| Formula | Space group | System | Theory | Result |
|---|---|---|---|---|
| wurtzite CdTe | P6_3mc | (11-20) slab, 9.2 Å film | r2SCAN | mean nearest-neighbour (NN) spacing 2.787 Å; slab thickness d between the centres of the outermost atoms 7.379 Å; shortest interatomic distance 2.768 Å |
| ordered Cd0.5Zn0.5S0.5Se0.5 | R3m | (11-20) slab, 8.0 Å film | PBEsol | mean nearest-neighbour (NN) spacing 2.376 Å; slab thickness d between the centres of the outermost atoms 6.941 Å; shortest interatomic distance 2.280 Å |
| ZrCuSiP | P4/nmm | (100) slab, 3.6 Å film | PBEsol | mean nearest-neighbour (NN) spacing 2.364 Å; slab thickness d between the centres of the outermost atoms 2.775 Å; shortest interatomic distance 2.265 Å |
| PtNiGeSi | Pmn2_1 | (100) slab, 3.5 Å film | PBEsol | mean nearest-neighbour (NN) spacing 2.364 Å; slab thickness d between the centres of the outermost atoms 2.924 Å; shortest interatomic distance 2.324 Å |
| CoSi2 | - | (111)-oriented film, about 9 Å thick, with Ti for the outermost Si | PBEsol | mean nearest-neighbour (NN) spacing 2.294 Å; z_max − z_min of the atomic positions 7.868 Å; separation between a replacement atom and the closest atom in the rest of the thin film 2.364 Å |
| reidite (ZrSiO4) | - | (001) slab, 8.0 Å film | PBE | mean nearest-neighbour (NN) spacing 1.750 Å; slab thickness d between the centres of the outermost atoms 7.017 Å; shortest interatomic distance 1.676 Å |
| hcp La | P6_3/mmc | (0001) slab, 15.2 Å film | PBE | mean nearest-neighbour (NN) spacing 3.694 Å; slab thickness d between the centres of the outermost atoms 12.11 Å; shortest interatomic distance 3.670 Å |
| SrBi3 | Pm-3m | (111) surface, 5.8 Å film | PBEsol | mean nearest-neighbour (NN) spacing 3.331 Å; slab thickness d between the centres of the outermost atoms 3.145 Å; shortest interatomic distance 3.285 Å |
| MgGeO3 | C2/m | (001) slab, 18.7 Å film | PBEsol | mean nearest-neighbour (NN) spacing 1.875 Å; slab thickness d between the centres of the outermost atoms 16.70 Å; shortest interatomic distance 1.739 Å |
| Ga2InAsSb2 | I-4m2 | (100) slab, 11.0 Å film | PBEsol | mean nearest-neighbour (NN) spacing 2.809 Å; slab thickness d between the centres of the outermost atoms 9.409 Å; shortest interatomic distance 2.676 Å |
| TiSb2 | - | (101)-oriented film, about 11 Å thick, with Al for the outermost Sb | PBEsol | mean nearest-neighbour (NN) spacing 2.761 Å; z_max − z_min of the atomic positions 8.647 Å; separation between a replacement atom and the closest atom in the rest of the thin film 2.716 Å |
| Cu2WS2Se2 | P2 | sheet, 1 layer | PBE+D3(BJ) | mean nearest-neighbour (NN) spacing 2.301 Å; z_max − z_min of the atomic positions 2.913 Å; a-axis length 5.460 Å; b lattice parameter 5.461 Å |